Relaxed structures from a DFT study of these cases:
- S on Si's site with added H near the interface of Si3N4 on Si(001)
- S on Si's site near the interface of Si3N4 on Si(001)

They can include metastable forms and reference structures, such as a clean host or a free molecule. Learned potentials proposed many of the starting structures, and made any amorphous part.

A periodic cell (H18N72SSi162), relaxed in r2SCAN:
253
Lattice="11.5491 0 0 0 11.5491 0 0.5542 0.4135 28.1478" pbc="T T T"
N 6.869 3.529 0.024
Si 6.568 8.951 0.047
N 11.405 5.029 0.093
N 6.561 10.639 0.12
H 0.117 5.989 0.282
N 4.048 3.928 0.463
N 4.166 0.226 0.573
Si 9.72 0.457 0.799
Si 9.926 4.559 0.981
Si 9.724 8.467 0.972
Si 2.49 3.455 1.146
Si 5.651 3.794 1.212
Si 2.559 11.516 1.237
Si 2.83 7.719 1.322
Si 5.655 11.414 1.413
Si 5.224 7.828 1.547
Si 9.978 2.367 2.218
Si 2.142 5.654 2.335
Si 9.781 6.389 2.377
Si 5.9 5.802 2.507
Si 9.643 10.203 2.484
Si 6.006 1.914 2.578
Si 2.181 9.631 2.57
Si 2.28 1.8 2.705
Si 5.732 9.674 2.929
Si 8.05 2.155 3.727
Si 0.206 6.044 3.687
Si 0.215 2.141 3.785
Si 7.888 6.041 3.772
Si 0.118 9.877 3.758
Si 3.98 5.761 3.884
Si 7.841 9.839 3.956
Si 4.16 1.922 4.056
Si 3.855 9.725 4.218
Si 0.204 4.102 5.104
Si 7.949 4.071 5.119
Si 0.201 7.911 5.118
Si 0.185 0.214 5.189
Si 7.913 0.261 5.227
Si 7.878 7.874 5.242
Si 4.066 3.919 5.301
Si 3.97 7.689 5.315
Si 4.024 0.111 5.493
Si 9.855 4.05 6.513
Si 9.858 7.834 6.525
Si 9.834 0.166 6.597
Si 2.082 4.021 6.561
Si 6.04 4.022 6.562
Si 2.04 7.832 6.608
Si 5.952 7.825 6.595
Si 2.03 0.19 6.687
Si 6.032 0.175 6.685
Si 9.839 2.142 7.91
Si 9.851 5.939 7.931
Si 9.858 9.735 7.919
Si 2.062 2.143 7.984
Si 6.002 2.136 7.98
Si 2.077 5.919 7.96
Si 5.993 5.923 7.96
Si 6.001 9.74 7.968
Si 2.091 9.751 7.969
Si 4.03 2.142 9.293
Si 7.941 2.136 9.31
Si 4.03 5.942 9.286
Si 7.924 5.936 9.298
Si 7.945 9.689 9.289
Si 4.041 9.757 9.295
Si 11.713 2.143 9.351
Si 0.194 5.915 9.351
Si 0.198 9.738 9.354
Si 7.974 11.675 10.525
Si 4.064 0.165 10.58
Si 11.756 0.177 10.636
Si 4.034 4.057 10.682
Si 7.907 4.06 10.703
Si 4.035 7.833 10.695
Si 7.895 7.801 10.728
Si 11.742 7.81 10.749
Si 11.747 4.038 10.768
Si 6.052 11.708 11.815
Si 2.163 0.202 11.967
Si 5.952 4.035 12.03
Si 9.828 11.666 11.96
Si 2.166 4.077 12.125
Si 9.813 4.06 12.097
Si 2.137 7.832 12.119
Si 5.937 7.802 12.093
Si 9.808 7.775 12.109
Si 5.958 2.017 13.15
Si 5.997 9.862 13.239
Si 9.805 2.051 13.269
Si 9.803 9.754 13.349
Si 2.083 9.857 13.334
Si 2.112 2.094 13.37
Si 5.886 5.875 13.543
Si 2.14 5.94 13.61
Si 9.8 5.911 13.596
Si 7.822 2.006 14.48
Si 4.068 10.115 14.538
Si 11.716 2.021 14.608
Si 7.862 9.738 14.668
Si 11.709 9.782 14.713
Si 7.8 5.839 14.92
Si 11.755 5.929 14.993
S 3.839 2.293 15.085
Si 4.023 5.96 15.105
Si 7.845 11.731 15.901
Si 7.829 3.72 16.049
Si 4.106 8.292 15.961
Si 11.617 11.724 16.025
Si 11.695 3.796 16.102
Si 7.759 7.869 16.142
Si 3.957 0.344 16.17
Si 11.829 7.985 16.249
Si 3.905 3.888 16.82
H 9.598 9.795 17.135
Si 9.661 0.682 17.29
Si 9.764 3.156 17.282
Si 9.726 8.306 17.307
Si 1.943 0.26 17.42
Si 2.34 8.701 17.399
Si 6.036 11.739 17.372
Si 5.892 8.552 17.453
Si 6.165 3.215 17.659
Si 1.747 3.314 17.773
N 6.038 10.164 18.156
N 2.091 10.267 18.27
N 1.573 1.647 18.51
N 6.291 1.558 18.466
N 2.757 7.449 18.547
N 5.636 7.402 18.734
H 6.388 6.727 18.84
N 9.782 4.006 18.874
N 6.64 4.343 18.948
H 11.57 7.2 18.91
H 6.75 10.135 18.897
N 1.296 4.545 18.963
N 4.001 5.106 19.422
Si 4.166 6.849 19.404
Si 9.904 11.161 19.412
Si 1.342 7.349 19.545
N 11.114 9.899 19.45
Si 9.806 8.718 19.615
Si 8.213 4.077 19.68
Si 11.3 4.256 19.775
Si 1.226 10.162 19.804
Si 0.743 1.369 20.08
N 8.725 10.078 20.121
Si 6.415 1.69 20.226
Si 5.356 4.304 20.187
N 10.634 0.866 20.262
Si 2.448 4.908 20.27
H 10.012 1.644 20.457
N 7.816 2.63 20.625
N 1.628 8.747 20.555
N 5.095 2.705 20.696
N 0.477 2.932 20.67
N 1.735 6.35 20.825
N 1.569 11.543 20.827
H 4.001 10.273 20.869
N 9.285 7.765 20.989
H 6.118 8.667 21.045
N 8.381 5.058 21.095
N 4.15 7.177 21.18
N 10.938 5.079 21.283
N 5.988 0.564 21.507
Si 2.576 7.74 21.534
H 6.513 5.79 21.6
Si 8.341 9.22 21.604
N 5.768 5.106 21.66
Si 9.585 6.16 21.691
N 6.614 9.22 21.743
N 3.082 4.383 21.81
N 3.983 10.403 21.882
Si 8.292 3.597 22.005
Si 11.239 3.5 22.06
Si 4.88 1.798 22.157
Si 4.277 5.712 22.215
Si 2.647 11.478 22.237
Si 5.696 10.575 22.296
N 3.165 1.581 22.364
N 9.776 2.785 22.389
H 11.595 8.771 22.491
Si 2.501 3.113 22.837
H 11.028 11.57 22.802
N 11.309 7.976 23.051
N 2.414 8.083 23.121
N 0.818 3.048 23.223
N 8.965 9.543 23.231
N 9.286 6.424 23.423
N 7.985 3.814 23.716
N 5.441 2.035 23.813
Si 9.819 8.089 23.833
N 2.101 10.84 23.813
N 10.895 11.525 23.812
N 8.222 0.946 23.856
Si 9.1 2.418 23.911
N 4.218 5.951 23.919
Si 1.106 7.433 23.937
N 6.052 10.825 24.004
N 1.357 5.79 24.095
H 4.44 7.923 24.244
Si 9.23 11.083 24.178
Si 2.672 9.25 24.325
Si 6.589 0.883 24.444
N 3.085 3.533 24.373
H 0.596 5.278 24.532
Si 8.39 5.332 24.485
N 4.307 8.824 24.694
Si 11.984 2.743 24.846
Si 2.825 5.205 24.75
Si 0.8 11.541 24.778
N 7.041 6.306 24.888
Si 5.495 5.644 25.021
N 10.276 2.513 25.076
Si 4.468 2.798 25.068
N 1.409 8.433 25.332
Si 5.563 9.77 25.291
N 1.297 1.486 25.534
N 10.101 8.399 25.556
N 5.242 4.14 25.789
N 11.949 4.083 25.907
N 8.813 10.838 25.854
N 9.119 4.892 26.012
N 11.89 10.714 26.15
N 6.582 1.012 26.187
N 3.93 1.731 26.312
Si 10.307 3.727 26.253
N 6.988 8.841 26.283
Si 11.668 9.036 26.267
Si 6.77 7.078 26.448
Si 8.824 9.226 26.356
N 2.817 5.336 26.49
N 4.752 10.581 26.522
N 5.194 6.52 26.573
Si 2.312 1.715 26.941
Si 5.043 0.636 27.001
H 4.047 10.039 27.003
Si 8.008 11.939 27.03
Si 4.447 5.061 27.073
Si 1.421 4.573 27.165
H 10.256 3.257 27.635
Si 8.589 5.086 27.683
N 7.794 6.585 27.69
Si 12.005 11.075 27.829
N 9.043 1.327 27.899
N 2.063 3.178 27.939
H 3.004 8.318 28.038
N 11.612 9.244 28.032
N 2.047 11.88 27.994
H 7.767 2.976 28.118
H 8.386 7.314 28.077
N 8.85 9.002 28.065

A periodic cell (H18N72SSi162, charge +1, net moment 1 μB), relaxed in r2SCAN:
253
Lattice="11.5491 0 0 0 11.5491 0 0.5542 0.4135 28.1478" pbc="T T T"
N 6.868 3.529 0.027
Si 6.569 8.951 0.047
N 11.408 5.028 0.095
N 6.562 10.639 0.122
H 0.11 5.995 0.269
N 4.046 3.932 0.465
N 4.166 0.226 0.575
Si 9.722 0.458 0.797
Si 9.928 4.559 0.98
Si 9.724 8.467 0.972
Si 2.489 3.457 1.145
Si 5.649 3.797 1.213
Si 2.558 11.518 1.238
Si 2.826 7.721 1.324
Si 5.655 11.415 1.413
Si 5.221 7.832 1.548
Si 9.977 2.369 2.216
Si 2.137 5.659 2.338
Si 9.779 6.39 2.377
Si 5.897 5.806 2.509
Si 9.641 10.205 2.485
Si 6.004 1.916 2.578
Si 2.177 9.633 2.573
Si 2.278 1.802 2.705
Si 5.73 9.677 2.931
Si 8.049 2.159 3.725
Si 0.199 6.05 3.692
Si 0.212 2.145 3.786
Si 7.886 6.048 3.774
Si 0.112 9.88 3.762
Si 3.977 5.766 3.884
Si 7.839 9.843 3.957
Si 4.158 1.926 4.055
Si 3.851 9.729 4.219
Si 0.198 4.106 5.105
Si 7.946 4.076 5.117
Si 0.19 7.918 5.128
Si 0.18 0.22 5.189
Si 7.909 0.267 5.227
Si 7.874 7.881 5.248
Si 4.061 3.923 5.299
Si 3.964 7.693 5.315
Si 4.019 0.117 5.492
Si 9.848 4.056 6.514
Si 9.847 7.846 6.545
Si 9.829 0.174 6.599
Si 2.077 4.027 6.558
Si 6.035 4.028 6.557
Si 2.035 7.839 6.608
Si 5.945 7.831 6.596
Si 2.026 0.197 6.686
Si 6.027 0.18 6.682
Si 9.834 2.148 7.913
Si 9.844 5.941 7.939
Si 9.848 9.755 7.939
Si 2.055 2.15 7.98
Si 5.996 2.143 7.974
Si 2.071 5.926 7.956
Si 5.986 5.926 7.957
Si 5.993 9.748 7.967
Si 2.085 9.76 7.968
Si 7.93 2.144 9.307
Si 4.024 2.15 9.285
Si 7.912 5.945 9.3
Si 4.022 5.952 9.281
Si 7.925 9.705 9.305
Si 4.034 9.763 9.294
Si 11.709 2.15 9.352
Si 0.193 5.92 9.352
Si 0.2 9.747 9.363
Si 7.956 11.697 10.543
Si 4.047 0.176 10.574
Si 11.754 0.19 10.644
Si 4.018 4.064 10.672
Si 7.907 4.065 10.701
Si 4.026 7.84 10.695
Si 7.886 7.808 10.734
Si 11.738 7.814 10.75
Si 11.744 4.043 10.767
Si 6.017 11.703 11.833
Si 2.164 0.199 11.979
Si 5.935 4.091 12.019
Si 9.822 11.665 11.962
Si 2.162 4.088 12.129
Si 9.81 4.072 12.096
Si 2.131 7.833 12.118
Si 5.925 7.815 12.096
Si 9.804 7.778 12.106
Si 6.072 2.066 13.111
Si 9.825 2.055 13.254
Si 9.8 9.754 13.348
Si 2.072 9.851 13.338
Si 5.992 9.863 13.263
Si 2.115 2.106 13.387
Si 2.131 5.947 13.616
Si 5.886 5.899 13.562
Si 9.799 5.918 13.596
Si 7.876 2.013 14.517
Si 4.053 10.078 14.547
Si 11.713 2.02 14.622
Si 7.867 9.733 14.673
Si 11.7 9.777 14.716
Si 7.807 5.851 14.925
S 3.861 2.258 14.989
Si 11.75 5.934 14.996
Si 4.016 5.963 15.107
Si 7.852 11.719 15.909
Si 4.105 8.272 15.976
Si 11.605 11.716 16.03
Si 3.951 0.327 16.149
Si 7.846 3.74 16.061
Si 11.691 3.801 16.103
Si 7.763 7.872 16.151
Si 11.823 7.985 16.253
Si 3.92 3.897 16.796
H 9.599 9.797 17.133
Si 9.658 0.682 17.305
Si 9.77 3.154 17.292
Si 9.727 8.31 17.318
Si 2.334 8.69 17.4
Si 6.036 11.737 17.368
Si 1.932 11.8 17.417
Si 5.893 8.546 17.456
Si 6.186 3.207 17.658
Si 1.737 3.306 17.769
N 6.026 10.164 18.147
N 2.095 10.261 18.261
N 1.578 1.642 18.499
N 6.294 1.554 18.457
N 2.754 7.434 18.537
N 5.633 7.398 18.731
N 9.787 4.004 18.875
N 6.643 4.335 18.941
H 6.403 6.752 18.88
H 11.57 7.19 18.903
H 6.71 10.138 18.915
N 1.299 4.538 18.951
N 4 5.085 19.386
Si 4.163 6.835 19.396
N 11.117 9.897 19.448
Si 9.908 11.158 19.425
Si 1.341 7.338 19.542
Si 9.807 8.718 19.624
Si 8.216 4.074 19.684
Si 11.303 4.254 19.776
Si 1.231 10.156 19.804
Si 0.752 1.366 20.082
N 8.729 10.077 20.129
Si 6.419 1.682 20.227
Si 5.355 4.291 20.178
N 10.643 0.869 20.258
Si 2.45 4.896 20.264
H 10.022 1.643 20.474
N 1.633 8.737 20.544
N 7.818 2.625 20.621
N 5.095 2.694 20.686
N 0.488 2.931 20.666
N 1.737 6.338 20.817
N 1.578 11.538 20.82
H 4.008 10.276 20.865
N 9.284 7.761 20.988
N 8.383 5.054 21.094
H 6.112 8.646 21.063
N 4.148 7.16 21.168
N 10.941 5.075 21.28
N 5.992 0.556 21.503
Si 2.576 7.73 21.53
N 5.768 5.1 21.643
H 6.518 5.778 21.585
Si 8.34 9.214 21.612
Si 9.588 6.157 21.694
N 6.614 9.212 21.745
N 3.092 4.374 21.798
N 3.986 10.397 21.88
Si 8.295 3.592 22.006
Si 11.244 3.495 22.06
Si 4.882 1.79 22.156
Si 4.282 5.703 22.213
Si 2.652 11.472 22.24
Si 5.698 10.568 22.3
N 3.168 1.575 22.359
N 9.78 2.779 22.384
H 11.596 8.784 22.512
Si 2.506 3.107 22.835
H 11.03 11.564 22.803
N 11.31 7.971 23.047
N 2.417 8.079 23.115
N 0.823 3.043 23.22
N 8.968 9.538 23.234
N 9.291 6.418 23.424
N 7.989 3.809 23.714
N 5.444 2.031 23.809
Si 9.823 8.084 23.838
N 2.102 10.836 23.81
N 10.897 11.521 23.813
N 8.225 0.942 23.855
Si 9.104 2.413 23.91
N 4.224 5.946 23.913
Si 1.108 7.428 23.934
N 6.054 10.822 24.005
N 1.362 5.785 24.086
H 4.444 7.92 24.242
Si 9.233 11.08 24.181
Si 2.675 9.244 24.324
Si 6.592 0.88 24.445
N 3.09 3.53 24.367
H 0.603 5.273 24.528
Si 8.393 5.328 24.487
Si 2.829 5.202 24.748
N 4.309 8.822 24.691
Si 11.988 2.742 24.845
Si 0.804 11.538 24.779
N 7.045 6.304 24.886
Si 5.499 5.641 25.02
N 10.28 2.512 25.074
Si 4.472 2.795 25.067
N 1.411 8.429 25.327
Si 5.564 9.768 25.293
N 1.3 1.484 25.533
N 10.104 8.396 25.558
N 5.244 4.138 25.788
N 11.952 4.084 25.904
N 8.815 10.836 25.856
N 9.12 4.888 26.014
N 6.583 1.01 26.187
N 11.896 10.711 26.15
N 3.931 1.73 26.312
Si 10.31 3.725 26.253
N 6.989 8.84 26.284
Si 11.671 9.033 26.267
Si 6.772 7.077 26.447
Si 8.826 9.225 26.358
N 2.819 5.335 26.486
N 4.753 10.579 26.523
N 5.195 6.519 26.569
Si 2.313 1.715 26.942
Si 5.044 0.634 27.001
H 4.045 10.038 27.001
Si 8.009 11.939 27.032
Si 4.448 5.06 27.072
Si 1.422 4.574 27.162
H 10.264 3.257 27.636
Si 8.589 5.085 27.684
N 7.794 6.583 27.692
Si 12.007 11.073 27.829
N 9.044 1.328 27.899
N 2.064 3.179 27.939
H 3.001 8.32 28.041
N 11.613 9.243 28.033
N 2.047 11.881 27.996
H 7.763 2.975 28.12
H 8.387 7.313 28.077
N 8.85 9.001 28.067

A periodic cell (H18N72SSi162, charge +1, net moment 1 μB), relaxed in r2SCAN:
253
Lattice="11.5491 0 0 0 11.5491 0 0.5542 0.4135 28.1478" pbc="T T T"
N 6.867 3.528 0.026
N 11.408 5.029 0.087
Si 6.573 8.951 0.052
N 6.564 10.639 0.12
H 0.117 5.991 0.274
N 4.048 3.934 0.459
N 4.167 0.224 0.569
Si 9.722 0.457 0.801
Si 9.933 4.555 0.982
Si 9.73 8.465 0.974
Si 2.489 3.462 1.145
Si 5.649 3.797 1.215
Si 2.559 11.52 1.238
Si 2.824 7.724 1.328
Si 5.654 11.416 1.413
Si 5.22 7.831 1.55
Si 9.976 2.366 2.223
Si 2.136 5.66 2.342
Si 9.78 6.387 2.378
Si 5.895 5.805 2.512
Si 9.641 10.202 2.487
Si 6.001 1.916 2.581
Si 2.174 9.637 2.576
Si 2.276 1.805 2.706
Si 5.728 9.677 2.933
Si 8.046 2.156 3.732
Si 0.197 6.047 3.699
Si 0.211 2.142 3.793
Si 7.885 6.043 3.775
Si 0.11 9.879 3.77
Si 3.975 5.765 3.889
Si 7.837 9.841 3.961
Si 4.154 1.924 4.059
Si 3.849 9.728 4.222
Si 0.193 4.103 5.112
Si 7.94 4.073 5.123
Si 0.183 7.915 5.137
Si 0.174 0.217 5.201
Si 7.905 0.263 5.236
Si 7.868 7.876 5.25
Si 4.056 3.921 5.304
Si 3.959 7.692 5.32
Si 4.014 0.115 5.498
Si 9.841 4.053 6.523
Si 9.822 0.171 6.614
Si 2.072 4.024 6.566
Si 6.028 4.025 6.564
Si 2.03 7.835 6.615
Si 5.94 7.825 6.601
Si 9.834 7.84 6.553
Si 2.022 0.193 6.696
Si 6.021 0.176 6.691
Si 9.822 2.149 7.927
Si 9.832 9.745 7.949
Si 2.047 2.148 7.99
Si 5.986 2.14 7.983
Si 2.064 5.922 7.966
Si 5.977 5.922 7.967
Si 9.832 5.935 7.952
Si 5.984 9.74 7.974
Si 2.077 9.754 7.978
Si 4.015 2.148 9.298
Si 7.916 2.148 9.322
Si 4.014 5.944 9.294
Si 7.898 5.938 9.316
Si 7.909 9.705 9.322
Si 4.028 9.752 9.304
Si 11.7 2.149 9.361
Si 0.184 5.912 9.361
Si 0.184 9.73 9.366
Si 4.032 0.167 10.578
Si 11.727 0.173 10.632
Si 7.928 11.703 10.561
Si 4.005 4.06 10.693
Si 7.881 4.063 10.73
Si 4.018 7.829 10.71
Si 7.874 7.802 10.749
Si 11.741 4.042 10.784
Si 11.736 7.8 10.766
Si 5.992 0.174 11.855
Si 2.128 11.721 11.951
Si 9.804 11.668 11.964
Si 5.91 4.089 12.06
Si 9.799 4.071 12.103
Si 2.131 7.803 12.146
Si 5.913 7.806 12.117
Si 9.797 7.774 12.116
Si 2.152 4.064 12.156
Si 5.993 2.068 13.177
Si 9.808 2.058 13.263
Si 2.063 9.838 13.333
Si 9.79 9.756 13.348
Si 5.979 9.866 13.262
Si 2.121 2.048 13.372
Si 5.857 5.9 13.61
Si 9.795 5.915 13.607
Si 2.153 5.919 13.669
Si 7.852 2.021 14.514
Si 4.042 10.093 14.541
Si 11.712 2.01 14.607
Si 7.857 9.746 14.669
Si 11.693 9.78 14.713
S 3.813 2.206 14.851
Si 7.801 5.856 14.935
Si 11.747 5.926 15.007
Si 4.018 6 15.226
Si 7.846 11.731 15.907
Si 4.097 8.308 15.967
Si 11.6 11.719 16.03
Si 3.934 0.364 16.092
Si 7.831 3.744 16.064
Si 11.709 3.786 16.096
Si 7.754 7.887 16.149
Si 11.812 7.987 16.25
H 9.592 9.808 17.146
Si 9.653 0.683 17.302
Si 9.771 3.151 17.286
Si 9.718 8.319 17.316
Si 6.017 11.77 17.343
Si 1.939 0.264 17.4
Si 3.958 4.29 17.403
Si 5.884 8.587 17.438
Si 2.324 8.713 17.382
Si 6.18 3.237 17.684
Si 1.752 3.306 17.771
N 6.012 10.2 18.137
N 2.098 10.273 18.256
N 1.582 1.645 18.502
N 6.298 1.569 18.456
N 2.747 7.438 18.518
N 5.624 7.435 18.722
N 9.792 4.002 18.877
N 1.272 4.55 18.946
H 11.558 7.193 18.889
H 6.719 10.183 18.883
N 6.684 4.359 18.962
H 6.425 6.856 18.951
N 4.003 5.063 19.25
Si 4.158 6.88 19.371
N 11.118 9.902 19.446
Si 9.909 11.164 19.421
Si 1.329 7.348 19.521
Si 9.808 8.721 19.622
Si 8.24 4.076 19.698
Si 11.292 4.254 19.777
Si 1.231 10.166 19.791
Si 0.757 1.369 20.076
N 8.734 10.08 20.134
Si 6.433 1.678 20.218
Si 5.398 4.282 20.171
N 10.648 0.873 20.258
Si 2.4 4.897 20.256
H 10.026 1.647 20.465
N 1.632 8.741 20.527
N 7.829 2.624 20.627
N 5.109 2.7 20.682
N 0.501 2.937 20.666
N 1.723 6.345 20.8
H 4.024 10.303 20.848
N 1.58 11.539 20.818
N 9.289 7.761 20.99
H 6.146 8.701 20.999
N 8.393 5.052 21.113
N 4.126 7.131 21.131
N 10.945 5.073 21.285
N 5.998 0.556 21.494
Si 2.562 7.735 21.516
N 5.759 5.131 21.605
H 6.518 5.8 21.553
Si 8.351 9.217 21.616
Si 9.596 6.16 21.703
N 6.622 9.211 21.742
N 3.108 4.379 21.754
N 3.994 10.398 21.866
Si 8.31 3.585 22.014
Si 11.252 3.495 22.061
Si 4.895 1.787 22.151
Si 4.277 5.706 22.202
Si 2.658 11.472 22.229
N 3.18 1.578 22.341
Si 5.705 10.568 22.296
N 9.793 2.773 22.39
H 11.598 8.794 22.519
Si 2.517 3.106 22.813
H 11.036 11.566 22.801
N 11.317 7.972 23.044
N 2.428 8.08 23.103
N 0.838 3.049 23.214
N 8.974 9.535 23.238
N 9.305 6.417 23.432
N 7.998 3.804 23.718
N 5.454 2.028 23.802
Si 9.832 8.083 23.843
N 2.114 10.837 23.802
N 10.907 11.519 23.811
N 8.235 0.939 23.854
Si 9.115 2.407 23.916
N 4.234 5.947 23.897
Si 1.118 7.43 23.927
N 6.062 10.82 23.998
N 1.376 5.786 24.068
H 4.456 7.921 24.232
Si 9.243 11.078 24.184
N 3.111 3.536 24.338
Si 2.685 9.247 24.317
Si 6.601 0.877 24.443
H 0.616 5.272 24.508
Si 8.403 5.324 24.492
Si 2.838 5.201 24.739
N 4.32 8.822 24.68
Si 11.999 2.744 24.84
Si 0.815 11.539 24.775
N 7.054 6.302 24.882
Si 5.507 5.643 25.014
N 10.294 2.51 25.074
Si 4.481 2.794 25.058
N 1.421 8.431 25.319
Si 5.573 9.766 25.29
N 1.314 1.487 25.524
N 10.114 8.398 25.56
N 5.248 4.14 25.778
N 11.962 4.091 25.892
N 8.823 10.836 25.857
N 9.126 4.881 26.017
N 11.91 10.712 26.147
N 6.588 1.007 26.183
N 3.937 1.734 26.304
Si 10.323 3.724 26.255
N 6.994 8.84 26.279
Si 11.682 9.035 26.267
Si 6.778 7.077 26.444
Si 8.833 9.224 26.361
N 2.826 5.332 26.474
N 4.753 10.581 26.512
N 5.199 6.519 26.559
Si 2.32 1.717 26.94
Si 5.047 0.634 26.997
H 4.055 10.035 27
Si 8.014 11.939 27.033
Si 4.454 5.06 27.066
Si 1.427 4.577 27.157
H 10.292 3.254 27.637
Si 8.592 5.081 27.687
N 7.8 6.582 27.686
Si 12.011 11.077 27.828
N 9.048 1.331 27.898
N 2.069 3.183 27.933
H 3 8.322 28.044
N 11.617 9.246 28.03
N 2.051 11.885 27.992
H 7.764 2.975 28.123
H 8.388 7.311 28.079
N 8.854 9 28.068
